Computed values

1. TiPt (R-3m): r2SCAN-L energy of formation -0.56 eV/atom
2. ZrSe5 (Cmcm): MS2 (remark: doubtful: it includes the strain energy of another functional's geometry) energy of formation -0.76 eV/atom
3. ordered Pb₂CdO₂Br₀.₅Cl₁.₅ (P1, triclinic), +1.5% biaxial strain in the (010) plane, other dimensions held: rVV10 hole mass (harmonic mean over directions) 1.427 m_e, energy relative to the unstrained cell 3.267 meV/atom, mean in-plane stress, positive in tension 1.491 GPa
4. Mg₂SiSe₄ (Fd3̄m, cubic): LDA bulk modulus 67 GPa
5. Cd2Zn3S2Te3 (R3m), -2% biaxial strain in the (0001) plane: HSE06 calculated smallest direct gap 0.825 eV, energy relative to the unstrained cell 7.214 meV/atom, mean in-plane stress, positive in tension -2.041 GPa
6. Ca₂Zn₃S₃Te₂ (R3m, rhombohedral): r2SCAN volume 27.9 Å³/atom
7. TiW₂NiSi₄ (Pm, monoclinic), -1.2% uniaxial strain along [010]: r2SCAN+rVV10 density of states within about 0.2 eV of the Fermi level 0.602 states/eV per atom, energy relative to the unstrained cell 0.369 meV/atom, uniaxial stress, positive in tension -0.727 GPa
8. InAlO₃ (R3c, rhombohedral): SCAN+rVV10 mean electron mass 0.31 m_e
9. PtNiCu₂Al₆ (P3m1, trigonal), +1% biaxial strain in the (0001) plane, other dimensions held: PBEsol density of states within about 0.2 eV of the Fermi level 0.196 states/eV per atom, energy relative to the unstrained cell 2.679 meV/atom, mean in-plane stress, positive in tension 2.947 GPa
10. C14H18Au2Cl4N2 (C2/m): HSE06+D3 calculated smallest direct gap 2.740 eV
11. Mn₂V₃AlS₈ (R3̄m, rhombohedral): PBEsol energy of formation -0.86 eV/atom
12. ZnSn₂O₅ (C2/c, monoclinic): MACE-MPA-0 (machine-learned potential) volume 14.4 Å³/atom
13. VAgZn6 (P4/mmm): LDA density of states within about 0.2 eV of the Fermi level 0.461 states/eV per atom
14. ordered In₀.₅Ga₀.₅Se (P4₂/m, tetragonal): HSE06 onset of strong absorption (10 per μm) 2.583 eV, reflectance at 589 nm 19.04 %, refractive index at 589 nm 2.548, extinction coefficient at 589 nm 0.000, refractive index at 193 nm 1.788, extinction coefficient at 193 nm 1.502
15. CuAg₃Hg₂Si₂S₈ (P1, triclinic), at 0.5 GPa: M06-HF calculated band gap 7.01 eV
16. ordered Hf₀.₂₅Ti₁.₇₅BN (Cm, monoclinic): r2SCAN energy of formation -1.46 eV/atom
17. Ba2GaTaO6 (Fm-3m): SevenNet-l3i5 (machine-learned potential) energy of formation -2.71 eV/atom
18. Pd4Al3Ga3 (Pc): PBEsol volume 15.9 Å³/atom
19. Ni5Sn (Cmmm): AM05 density of states within about 0.2 eV of the Fermi level 1.440 states/eV per atom
20. Pd4Cu2InGa (I4/mmm): PBEsol (remark: doubtful: two programs disagree under PBEsol) refractive index at 193 nm 1.355
21. Mn₇Pb (Fm3̄m, cubic): r2SCAN density of states within about 0.2 eV of the Fermi level 0.891 states/eV per atom, spin polarisation near the Fermi level -63.59 %, largest spin moment on one atom 3.935 μB
22. Rh₂CoBi (I4/mmm, tetragonal): HSE06 (remark: doubtful: it relaxed to a cell whose proportions differ from the given one's by over 8%) lowest optical phonon at the zone centre (negative if imaginary) 100.1 cm⁻¹
23. TiRhAgSn (F-43m): HSE06 energy of formation -0.44 eV/atom
24. Ni₆IrCo (P4/mmm, tetragonal): MACE-MPA-0 (machine-learned potential) (remark: without LO-TO splitting) top optical phonon 245 cm-1
25. MgAl2GeO6 (P-3m1): r2SCAN+D3(BJ) onset of strong absorption (10 per μm) 5.231 eV, reflectance at 589 nm 8.359 %, refractive index at 589 nm 1.813, extinction coefficient at 589 nm 0.017, refractive index at 193 nm 1.943, extinction coefficient at 193 nm 0.277
26. HfZrMoSe₆ (P312, trigonal): HSE06 largest spin moment on one atom 2.017 μB
27. ordered LaIn₀.₅Ga₀.₅CO (P3m1, trigonal): PBEsol lowest optical phonon at the zone centre (negative if imaginary) 64.67 cm⁻¹
28. Cr3Si-type Nb₃Si: LDA density of states within about 0.2 eV of the Fermi level 1.367 states/eV per atom
29. chalcopyrite CdGeAs₂: LDA calculated band gap 0.00 eV; vs lab value: band gap 0.53 eV (0 K)
30. PbCoS₂ (P4/nmm, tetragonal): PBEsol volume 18.5 Å³/atom
31. Hf₂TiO (Cc, monoclinic): PBEsol volume 15.6 Å³/atom
32. Al₄CO₄ (Cmc2₁, orthorhombic), +2.25% shear strain between [010] and [100]: PET-OMat-S+D3(BJ) (machine-learned potential) energy relative to the unstrained cell 1.240 meV/atom, shear stress 1.378 GPa